formula & system & functional & remark & result \\
\hline
gas-phase abstraction Ta((CH3)3CN)(N(CH3)2)3 + OH → Ta(CH3C(CH2)(CH3)N)(N(CH3)2)3 + H2O & - & PW6B95-D3(BJ)//ωB97X-D3(BJ) & the same calculation in ωB97M-V missed its lab check on transition metals' reaction enthalpies & enthalpy of reaction at 298 K -60.1 kJ mol⁻¹ \\
the gas-phase protolysis SiCl2(OH)2 + H2O → SiCl(OH)3 + HCl & - & PBE0-D3(BJ)//ωB97X-D3(BJ) & - & enthalpy of reaction at 298 K -14.8 kJ mol⁻¹ \\
the gas-phase protolysis Nb(CH3)3Cl2 + CH3OH → Nb(CH3O)(CH3)2Cl2 + CH4 & - & PBE0-D3(BJ)//ωB97X-D3(BJ) & the same calculation in ωB97M-V missed its lab check on transition metals' reaction enthalpies & enthalpy of reaction at 298 K -167.4 kJ mol⁻¹ \\
gas-phase oxidative addition Ru(PhEt) + HF → RuH(PhEt)F & PhEt: ethylbenzene & r²SCAN-D4//ωB97X-D3(BJ) (ωB97X-V for some structures) & the same calculation in ωB97M-V missed its lab check on transition metals' reaction enthalpies & enthalpy of reaction at 298 K -202.1 kJ mol⁻¹ \\
gas-phase ligand exchange between NbCl5 and GeH4 to form NbHCl4 and GeH3Cl & - & CCSD(T)//ωB97X-D3(BJ) & not checked against measurements & enthalpy of reaction at 298 K 38.0 kJ mol⁻¹ \\
gas-phase reaction Hf(CH3O)(MeCp)2(CH3) + cyclo[OSiH2OSiH2OSiH2] → Hf(OSiH2OSiH2OSiH2(cyclo[C(CH3)CHCHCHCH]))(CH3O)(MeCp)(CH3) & second reactant: a molecular model of a siloxane ring of three Si; surface modeled: silica & PBE0-D3(BJ)//ωB97X-D3(BJ) & not checked against measurements & enthalpy of reaction at 298 K 32.3 kJ mol⁻¹ \\
SiBr3F + HF → SiBr2F2 + HBr (gas-phase protonolysis) & - & ωB97M-V//ωB97X-D3(BJ) & - & enthalpy of reaction at 298 K -61.0 kJ mol⁻¹; Gibbs free energy change for the reaction at 100 °C and 1 bar -63.5 kJ mol⁻¹; Gibbs free energy change for the reaction at 200 °C and 1 bar -64.3 kJ mol⁻¹; Gibbs free energy change for the reaction at 300 °C and 1 bar -65.1 kJ mol⁻¹; Gibbs free energy change for the reaction at 400 °C and 1 bar -65.9 kJ mol⁻¹ \\
gas-phase ligand exchange between InF3 and SiH2Cl2 to form InHF2 and SiHCl2F & - & CCSD(T)//ωB97X-D3(BJ) & not checked against measurements & enthalpy of reaction at 298 K -127.0 kJ mol⁻¹ \\